First-principles data

Formula  Case  Theory  Remark  Result
hydroxylated wurtzite ZnO(10-10), with 3.0 terminal OH, 3.0 bridging OH and 3.0 H2O per nm²  etch step *Zn + *OH + HBr(g) → *Zn-Br + H2O(g) (HBr turning OH into H2O), cell area 1.34 nm²  HSE06-D3(BJ)//r2SCAN+rVV10  not checked against measurements  ΔE (separated reactants → separated products) -1.20 eV; reaction energy ΔEr (free reactants to adsorbed products, desorption excluded) -1.66 eV; desorption energy E_des of the volatile product 0.47 eV
reaction Hf(MeCp)(NH3)* → Hf(MeCp)* + NH3* on Hf/N-terminated HfN(100)  -  RPBE//rev-vdW-DF2  this method puts whole depositions too far uphill  reaction energy with each species adsorbed separately -0.59 eV
amorphous SiO₂ with a surface F coverage of 4.1 nm⁻²  etch step (*O)SiF3 + *Si-F → *O-*Si + SiF4(g) (SiF4 leaving, with a neighbour's F; once the site has reacted with 2 HF), Si center with bond distances of 1.56, 1.57 and 1.57 Å to F and 1.60 Å to O before reaction, 1.60 Å bond cleaved, 1.45 nm² simulation cell  HSE06-D3(BJ)//r2SCAN+rVV10  r2SCAN+rVV10 missed its lab check on desorption; one patch of a glass that a learned potential made; one site of one small amorphous model; the surface is metastable, as it has a lower form  reaction energy to separated products 2.63 eV; desorption energy E_des of the volatile product 0.46 eV
C–F bond scission in CF* to give C* and F* on Ru(0001) at a precoverage of 3.9 O/nm²  supercell area of 1.02 nm²  optB88-vdW//rev-vdW-DF2  not checked against measurements  reaction energy with each species adsorbed separately -0.15 eV
(0001) surface of β-Si₃N₄ with 6.0 NH₂ nm⁻² and 6.0 NH nm⁻²  etch step (*N)2(*NH)Si(NH2) + HF(g) → (*N)(*NH)SiF(NH2) + *NH (HF breaking the Si-N back bond (to *N)), 1.50 nm² supercell  RPBE//r2SCAN+rVV10  not checked against measurements  E(product) − E(separated reactants) 0.28 eV; reaction energy relative to the separated reactants, at the most favorable site found 0.04 eV
NiAl(110) with 1.1 Br per nm² on its terrace  etch step *Ni + *Br → NiBr(g) (the Ni is an adatom, and takes Br from the terrace), 0.92 nm² cell  rev-vdW-DF2//r2SCAN+rVV10  not checked against measurements; another form of the site takes a further ligand with no barrier; its electronic state is in doubt; the open-shell product is less sure  reaction energy to the separated products 3.26 eV
CH₂N* dissociation to HCN* + H* on the Ru/Si termination of CsCl-type RuSi(110), Si-precovered at 14.4 nm⁻²  supercell area of 0.97 nm²  r2SCAN+rVV10//rev-vdW-DF2  not checked against measurements; the surface itself rearranges  reaction energy with each species adsorbed separately 0.97 eV
CCHCHCC(ads) → CHCHCC(ads) + C(ads) on mixed-terminated (Al/Co) CoAl(110)  -  r2SCAN+rVV10//rev-vdW-DF2  not checked against measurements; the slab's lower magnetic state isn't used  reaction energy with each species adsorbed separately 0.36 eV
reaction Ni(dmap)* → Ni* + dmap* on Ni/Si-terminated NiSi(010) (axes b < a < c)  dmap: 1-dimethylamino-2-propoxide  optB88-vdW//rev-vdW-DF2  this method puts whole depositions too far uphill  reaction energy with each species adsorbed separately 0.26 eV
otherwise clean Ge(001)-2×1  reaction CH2* → CH* + H* (decomposition of an adsorbed fragment; the group's H moves to a surface Ge atom that is bonded to its site) bridging neighbouring atoms of two dimers in one row (Ge and Ge), 2.56 nm² cell  HSE06-D3(BJ)//r2SCAN+rVV10  not checked against measurements; other bonds change too; the surface rearranged as it relaxed  ΔrE 0.82 eV
Si(100)-(2×1), with one Cl on each dimer atom  etch step (*Si)2(*SiCl)SiCl + Cl(g) → Si-Cl-Si, with the radical bridging the two atoms whose bond has parted (Cl• breaking the Si-Si dimer bond; doped with As; As in place of a subsurface Si, two bonds from the site), 1.18 nm² cell  HSE06-D3(BJ)//r2SCAN+rVV10  not checked against measurements; a state is metallic, and so sensitive to the k-mesh; for very heavy doping, and the dopant's effect is uncertain by about 0.1 eV; its electronic state is in doubt; without the halogen atom's spin-orbit coupling  E(product) − E(separated reactants) -1.30 eV
clean Si0.5Ge0.5(001)-2×1, strained to the lattice of Si (−2.0%)  reaction Sn (adatom) + Si (top layer) → Sn (top layer) + Si (adatom) (an adatom's exchange into the top layer), 2.36 nm² cell  RPBE//r2SCAN+rVV10  not checked against measurements; one random arrangement of the alloy  ΔrE 0.65 eV; reaction energy for forming the product at the most favorable site found 0.56 eV